unsupported 5-cation-layer ZrO2 (111) slab cleaved from the monoclinic P21/c phase, 2 H2O adsorbed on each surface per 49 Å² cell
functional: LDA on r2SCAN+rVV10 geometries
remark: the same calculation in r2SCAN+rVV10 missed its lab check
surface energy (mean of both faces, relative to the crystal and free H2O at 0 K): 0.24 J/m²
binding energy per adsorbed H2O relative to the pristine film (negative for favorable binding): -1.975 eV

a free-standing (100) film of 6 cation layers cut from antipolar orthorhombic (Pbca) HfO2, indexed on a 10.0 × 5.2 × 5.0 Å cell, at +1.5% biaxial strain, bare
functional: r2SCAN+rVV10
remark: not checked against measurements; it may have no barrier to the lower form; only metastable
surface energy (mean of both faces, relative to the equally strained crystal): 2.27 J/m²
relative energy (unstrained monoclinic P21/c bulk taken as zero): 684.0 meV per cation
relative energy (vs. this slab's lowest-energy structure found): 32 meV per cation
absolute vacuum-level difference between the two surfaces: 0.00 eV

freestanding (100)-oriented Hf0.5Zr0.5O2 thin film 6 cation layers thick, cut from the ferroelectric orthorhombic Pca2_1 phase, polar c axis, layer-by-layer Hf/Zr ordering, 1 adsorbed H2O per face per 26 Å² surface unit cell
functional: HSE06 on r2SCAN+rVV10 geometries
remark: the same calculation in r2SCAN+rVV10 missed its lab check
surface energy (mean of both faces, relative to the crystal and free H2O at 0 K): 0.39 J/m²
binding energy per adsorbed H2O relative to the pristine film (negative for favorable binding): -1.685 eV